Calculated properties

scalar-relativistic r²SCAN predicts that an isolated neutral Cu–Rb atom pair (lowest electronic state found, the interaction energy over the bare nuclei's repulsion) (remark: not checked against measurements) has an interatomic screening function at 0.6 Å separation of 0.0376, an interatomic screening function at 0.7 Å separation of 0.0248, an interatomic screening function at 0.8 Å separation of 0.0160, an interatomic screening function at 0.9 Å separation of 0.0106, an interatomic screening function at 1 Å separation of 0.00723 and an interatomic screening function at 1.1 Å separation of 0.00501.
HSE06 on r²SCAN geometries predicts that an O atom (bonded to 4 Zn; 3.76 Å from the defect) at interstitial H (charge -1; as a hydroxyl; nearest metals Zn at 2.4 Å, Zn at 2.4 Å, Zn at 2.6 Å, Zn at 2.6 Å and Zn at 3.3 Å) in amorphous Ga-Zn mixed oxide with a molar Ga-to-Zn ratio of 1:5 (remark: such values missed their lab check; a learned potential made the glass; it may ionize in a larger cell; metals trap two of the electrons, and in HSE06 such forms are almost never as stable as charge +1; includes a lasting rearrangement of the glass) has a C_Q(¹⁷O) of -0.56 MHz.
LAK on r²SCAN geometries gives an O atom (bonded to 1 In, 1 Ga and 1 Zn; 3.94 Å from the defect) at interstitial H (charge +1; as a hydroxyl; nearest metals Ga at 2.3 Å, Zn at 2.5 Å, In at 2.6 Å, Ga at 2.8 Å and Zn at 3.4 Å) in amorphous InGaZnO4 of low density (5.24 g/cm³) (remark: such values missed their lab check; a learned potential made the glass; includes a lasting rearrangement of the glass) a C_Q(¹⁷O) of 4.85 MHz.
PBE0-D3(BJ)/SMD//B3LYP-D4 predicts that the aqueous cleavage of the B-N bond of B(OH)2-NHBH2 (a cluster model of boron nitride) by HF with H3O⁺ (3 further explicit waters, etchant at 1 mol/L, its parts already together, associative path) (remark: this method missed its lab check) has a ΔG‡ of TS4 measured from the separated reactants at 25 °C (B–N scission and H transfer) of 39.2 kJ mol⁻¹ and a relative free energy of the product complex (PC) at 25 °C, with the sum of the isolated reactants set to zero of -3.3 kJ mol⁻¹.